Simulation summary

Crystal  System  Method  Remark  Result
the reaction CCCC* → CCC* + C* on Mo(110)  -  RPBE//rev-vdW-DF2  -  activation energy from the adsorbed reactant 1.40 eV
bond scission in CH<sub>3</sub>C(C)CHC(C)CH<sub>3</sub>* to give CH<sub>3</sub>C(C)CH* and CH<sub>3</sub>CC* on Ru(0001) with a pre-existing CN adlayer of density 2.0 nm⁻²  surface cell area 1.02 nm²  RPBE//rev-vdW-DF2  -  activation energy from the adsorbed reactant 1.43 eV; E<sub>TS</sub> − E(separately adsorbed products) 1.02 eV; transition-state destabilisation relative to the clean surface, both energies referenced to the gas (positive = less stable) 0.09 eV
the reaction IrO(chd)* → IrO* + chd* on Ir(211)  chd: 1,3-cyclohexadiene  r²SCAN+rVV10//rev-vdW-DF2  the same calculation in rev-vdW-DF2 missed its lab check; DFT didn't follow the whole path  activation energy from the adsorbed reactant 0.08 eV
reaction Ti(CH3CH(CH3)OH)(CH3CH(CH3)O)N* → Ti(CH3CH(CH3)O)N* + CH3CH(CH3)OH* on N/Ti-terminated TiN(100)  -  optB88-vdW//rev-vdW-DF2  the same calculation in rev-vdW-DF2 missed its lab check; the top lies below the separated reactants or products  activation energy from the adsorbed reactant 0.68 eV
the reaction CHCHCHCC* → CHCHCH* + C2* on Si-terminated hexagonal MoSi2(10-11)  -  RPBE//rev-vdW-DF2  -  activation energy from the adsorbed reactant 2.34 eV
surface reaction cyclo[C(CH<sub>2</sub>CH<sub>3</sub>)(SiI<sub>3</sub>)CHCHCHCH](ads) → EtCp(ads) + SiI<sub>3</sub>(ads) on Si-terminated IrSi(011) (b < a < c setting)  -  rev-vdW-DF2  this method missed its lab check  activation energy from the adsorbed reactant 1.06 eV; apparent activation energy relative to the gas-phase reactant -0.85 eV
decomposition of adsorbed Al(N(CH<sub>3</sub>)<sub>2</sub>)2F to adsorbed Al(N(CH<sub>3</sub>)<sub>2</sub>)2 and adsorbed F on CoAl(110) terminated by both Al and Co  -  rev-vdW-DF2  this method missed its lab check  activation energy from the adsorbed reactant 0.92 eV; apparent activation energy relative to the gas-phase reactant -1.66 eV
SiBr<sub>2</sub>CH<sub>3</sub>* dissociation to CH<sub>3</sub>* and SiBr<sub>2</sub>* on the silicon-terminated (021) surface of C49-phase TiSi<sub>2</sub> (a < c < b setting)  -  rev-vdW-DF2  this method missed its lab check; a lower path, on which other bonds change too, may exist  activation energy from the adsorbed reactant 1.54 eV
splitting of an adsorbed CCHCHC molecule into 2 CHC adspecies on Al/Ni-terminated NiAl(110)  -  RPBE//rev-vdW-DF2  -  activation energy from the adsorbed reactant 1.53 eV
the reaction Rh(acac)(CO)2* → Rh(CH3C(O)CHC(CH2)O)(CO)2* + H* on Rh(111) precovered with 6.4 CH3 per nm²  1.57 nm² cell, acac: acetylacetonate  optB88-vdW//rev-vdW-DF2  the same calculation in rev-vdW-DF2 missed its lab check on clean surfaces' barriers; the barrier may be too high, as the path starts above the reactants' lowest state  activation energy from the adsorbed reactant 1.46 eV; apparent activation energy relative to the gas-phase reactant -1.34 eV; transition-state destabilisation relative to the clean surface, both energies referenced to the gas (positive = less stable) 1.50 eV
reaction TaH3(Cp)* → TaH3* + (Cp)* on Si-terminated TaSi2(10-12)  -  rev-vdW-DF2  this method missed its lab check; the surface itself rearranges; a much lower path may exist; DFT didn't follow the whole path  activation energy from the adsorbed reactant 2.50 eV
COH* dissociation to OH* + C* on β-Mo<sub>2</sub>N(001) (Mo/N termination)  -  optB88-vdW//rev-vdW-DF2  the same calculation in rev-vdW-DF2 missed its lab check  activation energy from the adsorbed reactant 0.07 eV